First-principles data

Formula & System & Functional & Remark & Result \\
\hline
InGaZnO4 in the amorphous state & Ga atom (bonded to 4 O; 3.96 Å from the defect) at interstitial H (charge +1; as a hydroxyl; nearest metals In at 2.4 Å, Zn at 2.5 Å, Zn at 2.6 Å, In at 2.6 Å and Ga at 2.7 Å) & r2SCAN & such values missed their lab check; a learned potential made the glass & nuclear quadrupole coupling constant C_Q of ⁷¹Ga -19.4 MHz; EFG tensor asymmetry 0.44 \\
a-InGaZnO (In:Ga:Zn = 1:3:2) & Ga atom (bonded to 4 O; 3.49 Å from the defect) at an O vacancy holding one H (charge -1; as H on metal; the missing O was bonded to 1 In and 2 Ga; nearest metals Ga at 1.5 Å, Ga at 1.7 Å, In at 2.7 Å, Zn at 3.1 Å and In at 3.5 Å) & r2SCAN & such values missed their lab check; a learned potential made the glass; metals trap two of the electrons, and in HSE06 such forms are almost never as stable as charge +1 & nuclear quadrupole coupling constant C_Q of ⁷¹Ga -13.9 MHz; EFG tensor asymmetry 0.61 \\
a-InGaZnO (In:Ga:Zn = 1:2:1) & Ga atom (bonded to 5 O at 1.90 to 2.01 Å), melt-quench model no. 1, without defects & r²SCAN with semicore states & such values missed their lab check; a learned potential made the glass & nuclear quadrupole coupling constant C_Q of ⁷¹Ga 15.6 MHz \\
a-InGaZnO (In:Ga:Zn = 1:4:1) & Ga atom (bonded to 4 O; 2.42 Å from the defect) (the lower in coupling of 2 such) at interstitial H (charge -1; as a hydroxyl; nearest metals Ga at 2.4 Å, Ga at 2.4 Å, Ga at 2.4 Å, Ga at 2.5 Å and Ga at 2.8 Å) & r2SCAN & such values missed their lab check; a learned potential made the glass; it may ionize in a larger cell; metals trap two of the electrons, and in HSE06 such forms are almost never as stable as charge +1 & nuclear quadrupole coupling constant C_Q of ⁷¹Ga -18.4 MHz; EFG tensor asymmetry 0.26 \\